{"formula": "amorphous (Al₂O₃)₀.₂₉₉(HfO₂)₀.₅₀₇(La₂O₃)₀.₁₉₄", "xc": "DFT (r2SCAN)", "remark": "a learned potential made the glass", "static relative permittivity": 16.6}
{"formula": "amorphous (In₂O₃)₀.₈(Ga₂O₃)₀.₂", "xc": "DFT (r2SCAN)", "remark": "a learned potential made the glass", "static relative permittivity": 16.5}
{"formula": "amorphous In56Ga29W15 oxide", "xc": "DFT (r2SCAN)", "remark": "a learned potential made the glass", "static relative permittivity": 14.9}
{"formula": "amorphous Ge₂₄Sb₁₅Te₂₁Se₄₀", "xc": "DFT (r2SCAN)", "remark": "a learned potential made the glass", "static relative permittivity": 18.6}
{"formula": "amorphous (In₂O₃)₀.₃₃₃(ZnO)₀.₃₇₃(SnO₂)₀.₂₉₃", "xc": "DFT (r2SCAN)", "remark": "a learned potential made the glass", "static relative permittivity": 14.8}
{"formula": "amorphous Sb₂₄Te₁₈S₅₈", "xc": "DFT (r2SCAN)", "remark": "a learned potential made the glass", "static relative permittivity": 19.2}
{"formula": "amorphous HfO₀.₈₇₈N₀.₇₄₈", "xc": "DFT (r2SCAN)", "remark": "a learned potential made the glass", "static relative permittivity": 23.1}
{"formula": "amorphous Si₀.₈₉La₀.₁₁O₁.₃₉₁N₀.₃₇", "xc": "DFT (r2SCAN)", "remark": "a learned potential made the glass", "static relative permittivity": 6.73}
{"formula": "amorphous Hf74La14Ti12 oxide", "xc": "DFT (r2SCAN)", "remark": "a learned potential made the glass", "static relative permittivity": 20.9}
{"formula": "amorphous (ZrO₂)₀.₈₈₃(Y₂O₃)₀.₁₁₇", "xc": "DFT (r2SCAN)", "remark": "a learned potential made the glass", "static relative permittivity": 23.8}
{"formula": "amorphous Zr₀.₅₁Si₀.₄₉O₁.₁₅N₀.₅₆₇", "xc": "DFT (r2SCAN)", "remark": "a learned potential made the glass", "static relative permittivity": 15.2}
{"formula": "amorphous (SnO₂)₀.₇₅(Ga₂O₃)₀.₂₁₉(In₂O₃)₀.₀₃₁", "xc": "DFT (r2SCAN)", "remark": "a learned potential made the glass", "static relative permittivity": 14.3}